Calculations on Ti2C (space group P-3m1) with DFT-PBEsol yield a N(E) within ~0.2 eV of EF of 0.759 states/eV per atom, a ⟨vF⟩ of 2.461 10⁵ m/s, a directionally averaged bare plasma frequency of 3.369 eV, a basal-plane Drude plasma energy ħω_p of 3.732 eV, a Drude ħω_p (c-axis component) of 2.489 eV and a ρ0λ averaged over transport directions of 14.29 10⁻¹⁶ Ω m².
Calculations on AgBaAs (space group P-6m2) with PET-OMAD-S (machine-learned potential) (remark: without LO-TO splitting) yield a highest-frequency Γ mode without LO–TO splitting of 170 1/cm.
With BLYP, we obtain for MgMoAu2 (space group P4/mmm) (same cell size and shape as MgMoIr2) a N(E) within ~0.2 eV of EF of 0.428 states/eV per atom and a ⟨vF⟩ of 5.620 10⁵ m/s.
Calculations on CsMgAgS2 (space group Cmme) (biaxial ε∥ = +3%, (010) plane) with PET-OMAD-S+D3(BJ) (machine-learned potential) yield a lowest optical phonon frequency at Γ (imaginary shown as negative) of 32.83 1/cm.
Calculations on Ga2Se3 (space group Cmc21) with sX-LDA yield a calculated band-gap energy of 1.3 eV. Experiment gives Ga2Se3 (β, Cc) a band gap of 1.96 eV (300 K, indirect, electroabsorption).
With HSEsol, we obtain for TiSiC2 (space group P-4m2) (-1.5% [110] uniaxial strain) a calculated lowest direct band-gap energy E_dir of 1.517 eV.
Calculations on La4Pt2Cu3Ag3 (space group Fmm2) with DFT (r2SCAN) yield a volume of 23 A^3/atom.
Calculations on PdNiGe (space group P4/nmm) (-0.75% biaxial strain in the (110) plane) with hybrid DFT (HSE06) (remark: without LO-TO splitting) yield a highest-frequency Γ mode without LO–TO splitting of 308 1/cm.
Calculations on ordered TiSi0.5Ge1.5 (space group Amm2) with DFT (r2SCAN) yield a N(E) within ~0.2 eV of EF of 0.799 states/eV per atom, a directionally averaged bare plasma frequency of 5.704 eV and a ρ0λ averaged over transport directions of 8.208 10⁻¹⁶ Ω m².
With DFT (r2SCAN), we obtain for Ta3NbGa2B2 (space group Cm) a mean bond length at the Ta site for 3-fold coordination of 2.225 Å and a mean bond length at the Nb site for 3-fold coordination of 2.216 Å.
Calculations on HfPd2Mg (space group P6_3/mmc) with DFT (r2SCAN) yield a phonon-limited in-plane resistivity ρab at 300 K of 22.73 uOhm cm, a c-axis ρe-ph at 300 K of 18.25 uOhm cm, an electron-phonon coupling constant λ of 0.377 and a 300 K electron mean free path of 6.746 nm.
With DFT (r2SCAN), we obtain for CuAl3As2S2 (space group P-4m2) a calculated band-gap energy of 1.6 eV.